Simulation summary

- monoclinic Mo<sub>2</sub>SiGe(100) surface (No. 4), 9.9 Å thick layer: DFT-PBE density of states within about 0.2 eV of the Fermi energy 0.784 states/eV per atom
- orthorhombic FeCo(010) surface (No. 65), 4.0 Å thick layer: DFT-PBE density of states within about 0.2 eV of the Fermi energy 0.871 states/eV per atom, spin polarisation of the electronic states near the Fermi level -66.42 %, highest spin magnetic moment among all atomic sites 2.754 μB
- rock-salt HfN(001) surface, 4.5 Å thick layer: PW91 density of states within about 0.2 eV of the Fermi energy 0.470 states/eV per atom
- orthorhombic BiInNi<sub>2</sub>(100) surface (No. 31), 8.0 Å thick layer: optB88-vdW density of states within about 0.2 eV of the Fermi energy 0.749 states/eV per atom
- LaPd2Sb2 (P4/nmm): DFT (r2SCAN) density of states within about 0.2 eV of the Fermi energy 0.348 states/eV per atom
- NbSSe (P-3m1), sheet, 1 layer: DFT-PBEsol density of states within about 0.2 eV of the Fermi energy 0.899 states/eV per atom
- HfTiN2 (Pmmn): DFT-PBEsol density of states within about 0.2 eV of the Fermi energy 0.357 states/eV per atom
- orthorhombic NbTiO<sub>4</sub>(100) surface (No. 65), 9.9 Å thick layer: DFT-PBEsol density of states within about 0.2 eV of the Fermi energy 0.434 states/eV per atom
- trigonal Sn<sub>4</sub>Cu<sub>3</sub>Co(10-10) surface (No. 164), 3.5 Å thick layer: DFT-PBEsol density of states within about 0.2 eV of the Fermi energy 0.556 states/eV per atom
- CeLaTe6 (Amm2), sheet, 2 layers: PBE+D3(BJ) (remark: doubtful) density of states within about 0.2 eV of the Fermi energy 0.693 states/eV per atom, spin polarisation of the electronic states near the Fermi level 54.70 %
- monoclinic NbW<sub>3</sub>Se<sub>2</sub>Te<sub>6</sub> (No. 6), isolated sheet, layer number N = 1: DFT (LDA) density of states within about 0.2 eV of the Fermi energy 0.256 states/eV per atom
- MgZn2-type Al<sub>2</sub>Hf(10-10) surface, 9.0 Å thick layer: DFT-PBEsol density of states within about 0.2 eV of the Fermi energy 0.485 states/eV per atom